Calculated properties

Compound, Space group, Theory, Result
Ca₂FeB₂O₆, "C2/m, no. 12", r²SCAN+U, spacing between the uppermost valence band and the next one of like spin 1.10 eV
USc₂K₂S₆, "C2/m, no. 12", r²SCAN+rVV10, spacing between the uppermost valence band and the next one of like spin 0.00 eV
IrCoBaO₆, "P312, no. 149", r²SCAN+U, spacing between the uppermost valence band and the next one of like spin 0.01 eV
Ti₂MnLi₃Se₆, "P1̄, no. 2", DFT-r2SCAN, spacing between the uppermost valence band and the next one of like spin 0.21 eV
RePbNa₂Cl₈, "P2/m, no. 10", r²SCAN+rVV10, spacing between the uppermost valence band and the next one of like spin 0.07 eV
La3MnAlS7, P63, DFT-r2SCAN, spacing between the uppermost valence band and the next one of like spin 0.00 eV
CuBF₅, "P4/n, no. 85", DFT-r2SCAN, spacing between the uppermost valence band and the next one of like spin 0.00 eV
Rb2AgHg2Cl8, C2/m, r²SCAN+rVV10, spacing between the uppermost valence band and the next one of like spin 0.99 eV
MnCaF₅, "P2₁/c, no. 14", r²SCAN+U, spacing between the uppermost valence band and the next one of like spin 0.00 eV
KCe(CO3)2, C2/c, r²SCAN+U, spacing between the uppermost valence band and the next one of like spin 0.00 eV; energy separation between the spin-up and spin-down valence-band maxima 2.12 eV
CrSc₃Na₃O₈, "R3̄m, no. 166", r²SCAN+U, spacing between the uppermost valence band and the next one of like spin 0.03 eV
PdNi₆O₈, "Fm3̄m, no. 225", r²SCAN+U, spacing between the uppermost valence band and the next one of like spin 0.00 eV
FeMg₂O₄, "Cmmm, no. 65", r²SCAN+U, spacing between the uppermost valence band and the next one of like spin 0.79 eV
CoAcSr₂O₅, "I4/mcm, no. 140", r²SCAN+U, spacing between the uppermost valence band and the next one of like spin 0.04 eV
TcS₂O₈, "C2/c, no. 15", r²SCAN+rVV10, spacing between the uppermost valence band and the next one of like spin 0.04 eV
NbZrCrO₆, "P4₂nm, no. 102", r²SCAN+U, spacing between the uppermost valence band and the next one of like spin 0.00 eV